First-principles data

| formula | space group | system | functional | remark | result |
|---|---|---|---|---|---|
| H2S/zb-ZnS(110) (one molecule per top-layer Zn, 1/3 dissociated into SH and H) | - | band of the S-H stretch of SH bonded to Zn (one mode per cell) at the reacting site before the step S-H* + MoO2Cl2 → S-MoO2Cl* + HCl, 1.2 nm² cell | r2SCAN+rVV10 | not checked against measurements | infrared intensity (per cell, field normal to the surface) 0.0 km/mol |
| rutile TiO2 codoped with 1 B_Ti and 1 Ta_Ti per 16 f.u. | - | lowest arrangement found, stress-free, space group P1, the ideal rutile cell's axes a ≤ b, single domain at 0 K and fixed strain | r2SCAN+rVV10 with PBEsol's Born charges and ε∞ | this method missed its lab check; the rutile cell can't hold a distortion that may lower it; the cell is polar, so this may be a frozen ferroelectric's response; undoped rutile TiO2 comes out much too soft | lowest principal static permittivity 121; middle principal static permittivity 143; highest principal static permittivity 175 |
| cubic Ni | Fm-3m | free-standing (110) slab, 1.1 nm thick,, 9 atomic layers | PBEsol | not checked against measurements | excess energy over the bulk crystal (0 K) 0.320 eV/atom; excess energy per nominal surface area (0 K) 2.72 J/m² |
| In vacancy near the interface of HfO2 on an In-terminated InAs(001) surface | - | 6.7 Å into the InAs from interface 2, the lower cation-terminated (001) face of InAs against HfO2, at a site bonded to 4 As | HSE06 | one site in one model; a metastable level; a broken-symmetry spin state; this method missed its lab check | vertical level above valence band of InAs (charge -1 to -2) 0.59 eV; relaxation energy after the vertical transition (charge -1 to -2) 0.37 eV; vertical level above valence band of InAs (charge -2 to -1) 0.02 eV; relaxation energy after the vertical transition (charge -2 to -1) 0.19 eV; mass-weighted displacement ΔQ between the charge states (-1/-2) 5.5 amu^½ Å |